SCAN+rVV10 gives In substituting for Hg (site 2 of 4) in Cd3Hg4STe6 (space group P1) (1 in 8) (remark: doubtful: it includes the strain energy of another functional's geometry) a substitution energy of 0.06 eV.
HSE06 gives a Si_Ga center in GaAl3N3P (space group Cm) (1 out of 4) (remark: doubtful: it includes the strain energy of another functional's geometry) a substitution energy of 1.40 eV.